First-principles data

| Formula | Symmetry | Case | Theory | Remark | Result |
|---|---|---|---|---|---|
| Na2SrAsF | P4/mmm | - | PET-MAD-S 1.6 (machine-learned potential) | without LO-TO splitting | top zone-centre optical mode 298 1/cm |
| Ag2 Rb2 Se1 Te1 | P6̄m2 | ε_biax = -2% in the (101̄0) plane | DFT-LDA | - | cell volume per atom 28.6 Å^3/atom |